Computed values

We ran LDA on Ga3Al3Sb3BiAs2 (Cm) (remark: doubtful: it includes the strain energy of another functional's geometry) and found that its energy of mixing from GaAlSbBi and GaAlSbAs in the R3m structure is -2.796 meV/atom.